Task: estimate the PBE0-D3(BJ)//ωB97X-D3(BJ) result for the gas-phase dissociative ionization e⁻ + WH3 → WH2⁺ (rearranged) + H + 2 e⁻ (remark: not checked against measurements).
Answer: Eth (thermochemical, 0 K) 11.12 eV

Task: estimate the RPBE//rev-vdW-DF2 result for a chemisorbed O atom on cyclopentadienyl-modified Mo(110) (2.3 ligands/nm²) (1.75 nm² cell) (remark: the same calculation in rev-vdW-DF2 missed its lab check on clean surfaces).
Answer: formation energy ΔEf with respect to gaseous H₂O and H₂ -1.29 eV

Task: estimate the PBE0-D3(BJ)//ωB97X-D3(BJ) result for the gas-phase dissociative electron attachment e⁻ + HfCpBr3 → HfBr3 + Cp⁻ (remark: not checked against measurements).
Answer: Eth (thermochemical, 0 K) 2.76 eV

Task: estimate the HSE06-D3(BJ)//r²SCAN+rVV10 result for an inhibitor layer of tris(dimethylamino)(methyl)silane (bound by SiMe(NMe2)3 + H* → SiC5H15N2* + C2H7N) on amorphous SiO2 with 4.1 OH per nm² (1.45 nm² cell) (remark: r2SCAN+rVV10 missed its lab check on layers' densities and losses; one patch of a glass that a learned potential made; the slab has a lower form).
Answer: mean reaction energy of the molecules added between 0 and 0.7 per nm² -1.50 eV, mean reaction energy of the molecules added between 0.7 and 1.4 per nm² -1.28 eV and mean reaction energy of the molecules added between 1.4 and 2.1 per nm² -0.71 eV

Task: estimate the DD-r²SCAN result for interstitial Zr (Zrᵢ) in diamond cubic Si (#227) (net spin 3 μB at charge +1 and 2 μB at charge 0) (remark: the spin is unsure; such values missed their lab check).
Answer: lattice relaxation energy in charge state +1, starting from the relaxed structure of charge state 0 0.06 eV, Huang–Rhys factor S for relaxation in charge state +1 from the geometry of charge state 0 2.1, effective vibrational quantum ħΩ at charge +1 along the generalized coordinate Q between charge states +1 and 0 29 meV, lattice relaxation energy in charge state 0, starting from the relaxed structure of charge state +1 0.05 eV, Huang–Rhys factor S for relaxation in charge state 0 from the geometry of charge state +1 1.9 and effective vibrational quantum ħΩ at charge 0 along the generalized coordinate Q between charge states +1 and 0 29 meV

Q: What does harmonic transition-state theory on optB88-vdW//rev-vdW-DF2 give for the reaction TiCpCl* → TiCl* + (Cp)* on Si-terminated C49-TiSi2(021) (axes a < c < b) (remark: the same calculation in rev-vdW-DF2 missed its lab check on barriers; the surface itself rearranges; the barrier may be far too high, as the path may not begin at the reactant's lowest pose; DFT didn't follow the whole path)?
A: The log10 of the forward rate constant in s⁻¹ at 200 °C is -1.3, the log10 of the forward rate constant in s⁻¹ at 300 °C is 1.4 and the log10 of the forward rate constant in s⁻¹ at 400 °C is 3.2.

Q: What does LAK + Boltzmann transport with a constant mean free path give for Li₃In₂ (#166) (r2SCAN structure) (remark: not checked against measurements)?
A: The three-axis average of the transverse orbital MR at a field-mean free path product of 100 T nm is 0.82 %, the three-axis average of the transverse orbital MR at a field-mean free path product of 1000 T nm is 21 %, the ordinary (orbital) longitudinal magnetoresistance averaged over three axes at a field–mean-free-path product of 100 T nm is 0.39 % and the ordinary (orbital) longitudinal magnetoresistance averaged over three axes at a field–mean-free-path product of 1000 T nm is 16 %.

Q: What does r²SCAN-D4//ωB97X-D3(BJ) give for gaseous SnCp (name: (cyclopentadienyl)tin) (remark: not checked against measurements)?
A: The vertical ionization potential is 5.86 eV, the IP_ad is 5.21 eV, the vertical electron affinity is 0.46 eV, the EA_ad (rearranged anion structure) is 0.93 eV and the VDE (rearranged anion) is 1.28 eV.

Task: estimate the transition-state theory with Eckart tunneling on PW6B95-D3(BJ)//ωB97X-D3(BJ) result for the gas-phase ligand exchange SiH3N(CH3)2 + SiH2Cl2 → SiH3Cl + SiH2ClN(CH3)2 (remark: not checked against measurements).
Answer: log10 rate constant (cm3 molecule-1 s-1, 100 °C, high-P limit) -21.3, log10 rate constant (cm3 molecule-1 s-1, 200 °C, high-P limit) -20.2, log10 rate constant (cm3 molecule-1 s-1, 300 °C, high-P limit) -19.4 and log10 rate constant (cm3 molecule-1 s-1, 400 °C, high-P limit) -18.8

Task: estimate the HSE06 ΔSCF on r²SCAN+rVV10 geometries result for a surface O atom (bonded to Ga and In, and to Zn of the adsorbate; 1.1 Å below the adsorbate-free surface's top heavy atom; one of 2 alike) beside reacted ZnMe2 (split into CH3Zn (on O) and CH3 (on In)) on bare amorphous InGaZnO4 (coverage 0.86 per nm²) (remark: its lab check passed, but had no case like this; one small patch, and a learned potential made the glass; other products may be lower).
Answer: binding energy Eb of the oxygen 1s level with respect to the vacuum level of the surface without adsorbates (calibrated to one measured line) 535.99 eV and ΔEB(O 1s) relative to the substrate line -0.05 eV

Q: What does ωB97M-V//r²SCAN+rVV10 give for the reaction AlCl2* + F* + SiCl4(g) → AlCl3* + SiFCl3(g) at a top Al atom (originally bonded to 2 O and 2 F) on amorphous Al₂O₃ with 7.2 F/nm² (1.11 nm² cell) (remark: not checked against measurements; a state may be metastable; one patch of a glass that a learned potential made; the surface is metastable, as it has a lower form)?
A: The ΔE of ligand uptake is 0.59 eV.

Q: What does HSE06 ΔSCF on r²SCAN+rVV10 geometries give for a surface Si atom (bonded to 3 N, and to C of the adsorbate; 1.2 Å below the adsorbate-free surface's top heavy atom) beside reacted AlMe3 (split into C2H6AlF (with F from the slab, with no bond to the surface) and CH3 (on Si)) on β-Si3N4(0001) with 6.0 F and 6.0 NH per nm² (coverage 0.67 per nm²) (remark: its lab check passed, but had no case like this; other products may be lower)?
A: The binding energy Eb of the silicon 2p3/2 level with respect to the vacuum level of the surface without adsorbates (calibrated to one measured line) is 106.69 eV and the ΔEB(Si 2p3/2) relative to the substrate line is -0.17 eV.